DFT results

Within PBEsol, selenium monosulfide in P4/mmm (remark: doubtful: the cell and its end members may not have kept one structure) is found to have a mixing enthalpy (reference states: Se and S, both in space group Pm-3m) of 9.528 meV per atom.
Se3S in Im-3m was studied in r2SCAN+D4 (remark: doubtful: the cell and its end members may not have kept one structure), where its mixing enthalpy (reference states: Se and S, both in space group Pm-3m) equals 4.671 meV per atom.